Simulation summary

SiO2(101) (α-cristobalite, single SiOH: 4.9 nm⁻²), Mn atom (in C5H5Mn; bonded to 5 C, and to 2 O of the surface) of the adsorbed product of the step O-H* + MnCp2 → O-Mn(C5H5)* + CpH, surface coverage 0.61 nm⁻²; r2SCAN on r2SCAN+rVV10 geometries (remark: the product may have lower forms); initial-state Bader charge of Mn (no core hole): 1.38 e; m_spin at the Mn site (ground state): 4.22 μB